At the DFT-r2SCAN level, Ti4SnGeO12 (C222) (remark: doubtful: it includes the strain energy of another functional's geometry) shows a mixing energy relative to Ti2SnO6 and Ti2GeO6 in the C222 structure of 2.892 meV atom⁻¹.